Ni2Si (space group Pnma), jump of one host Si atom into a neighboring Si vacancy, 3.2 Å jump with fractional vector 0.42, -0.5, -0.23 by LAK + a wind-force scattering model (remark: the same calculation in r2SCAN missed its lab check; its sign is often wrong in transition metals) -> K (= Z*w·ρ, j ∥ jump direction, negative along the electron flow) 40 uOhm cm
wurtzite AlN, (0001) film at -2% biaxial strain, uniform polarization reversal through the layered hexagonal structure by DFT-r2SCAN -> half of the polarisation reversal 2P_s along the c-axis 144.4 μC/cm²
AlHF2 adsorbed on the Mo (110) facet by rev-vdW-DF2 (remark: a bond is so stretched that an adsorbate may be little more than its pieces) -> zero-point energy change on adsorption (ΔZPE) 0 eV, q_Bader(ads) -0.51 e, Δφ on adsorption at 1.12 nm² per adsorbate 0.57 eV, highest adsorbate normal-mode frequency (harmonic approximation) 1387 cm^-1
amorphous Al2O3 surface with an OH density of 7.2 nm⁻², Mo(CO)6 adsorbed on a full inhibitor layer of butylphosphonic acid (bound by BuPO3H2 + OH* → PC4H10O3* + H2O; 5.4 per nm²), cell footprint 1.11 nm² by ωB97M-V//r²SCAN+rVV10 (remark: not checked against measurements; one patch of a glass that a learned potential made; the reference layer relaxed to a lower form; the slab has a lower form) -> molecular adsorption energy (negative if bound) -0.52 eV